Calculated properties

* Fe3Co in C2/m: r²SCAN bulk resistivity times mean free path along the axis where the product is largest 12.7 ×10⁻¹⁶ Ω m², transport spin polarisation 65 %
* Na2HfTeO6 in R-3, rhombohedral: r²SCAN Na-site Vzz 1.03 ×10²¹ V/m², asymmetry parameter of the electric field gradient at Na 0.00, Na NQCC (absolute value) 2.59 MHz, maximum sodium nuclear quadrupole resonance (NQR) frequency 1.30 MHz, Hf-site Vzz 2.26 ×10²¹ V/m², asymmetry parameter of the electric field gradient at Hf 0.00
* Ta2Nb in P-3m1, trigonal: r²SCAN L* 73, CIE a* 6, b* -1, CIELAB chroma 6
* ordered CuGa0.5Al0.5Te2 in I-42m, tetragonal: r2SCAN + spin-orbit coupling split-off energy Δso 0.51 eV, SOC-induced valence-band spin splitting 0.00 meV, linear spin-splitting coefficient for holes 0.09 eV Å, conduction-electron spin splitting 14 meV, spin-splitting coefficient α for conduction electrons 0.46 eV Å
* Sr2CdReO6 in C2/m, monoclinic: r²SCAN total magnetic moment per atom 0.00 Bohr magnetons per atom
* SrZn3In in I4mm, tetragonal: r²SCAN formation enthalpy -0.29 eV per atom
* hexagonal diplatinum silicide: r²SCAN G 30.5 GPa, E 87.5 GPa, ν 0.43, ρ 15.9 g cm⁻³, K 216 GPa, AU 13; vs experiment: density = 16.271 g/cm³ (β, Fe2P type, X-ray density)
* SrMgSi2P4 in I-4: r²SCAN in-plane electron effective mass m*ab 0.31 m₀, electron effective mass along c 1.5 m₀
* ScVO2(SeO3)2 in P21/c, monoclinic: r²SCAN elastic tensor component C46 7.5 GPa
* scandium sesquiselenide in Fddd, orthorhombic: r²SCAN conduction-band density-of-states effective mass 1.2 m₀, effective density of states in the conduction band at room temperature 3.1e+19 per cm³, energy distance from the lowest conduction band to the next 0.00 eV, hole effective mass 0.57 m₀, effective hole mass for density of states calculations 1.1 m₀, Nv at room temperature 2.8e+19 per cm³
* potassium fluotantalate in Pnma, orthorhombic: r²SCAN Ta-site Vzz 18.4 ×10²¹ V/m², asymmetry parameter of the electric field gradient at Ta 0.30, Ta NQCC (absolute value) 1412 MHz, maximum tantalum nuclear quadrupole resonance (NQR) frequency 300 MHz
* La2YIn9 in P4/mmm, tetragonal: r²SCAN average interband ε₂ between 800 and 2500 nm 39